crystal & space group & system & theory & theoretical band gap [eV] \\
\hline
MgZn₄Cd₃S₂Se₂Te₄ & P1, No. 1 & - & DFT (PBEsol) & 1.1 \\
Ru₃NiCu₃ & Fmm2, No. 42 & - & DFT (PBEsol) & 0.0 \\
Ti₂TaMoC₃ & P-1, No. 2 & - & HSE06 hybrid DFT & 0.0 \\
HfCoSi₃ & Cmmm, No. 65 & (010) facet, 10.2 Å film & DFT (PBEsol) & 0.0 \\